First-principles data

Compound; Space group; Case; Theory; Result
TaSn₂SSe₅; Cm; 2D slab, 2L; HSE12; calculated bandgap energy 0.00 eV
Fe₃Si; Fm-3m; Zr_Fe defect (next to 4 Fe and 4 Si), 1 of 24 replaced; r2SCAN+rVV10; "density of states within about 0.4 eV of the Fermi energy 0.677 states/eV per atom; spin polarization around the Fermi energy -43.68 %; total spin moment per cell 51.32 μB; maximum local spin moment 2.748 μB"